[vdW-DF] Ni8ZrLaB2 [P6/mmm, hexagonal], neutral antisite Zr on the Ni sublattice (Zr_Ni) (6-fold site), 36-atom simulation cell, with respect to the elemental phases (remark: doubtful: it includes the strain energy of another functional's geometry): formation enthalpy = 1.23 eV
[DFT (PBEsol)] Al3CuTi4 [P3m1, trigonal]: mean density of states in a window of roughly ±0.4 eV centred on E_F = 0.883 states/eV per atom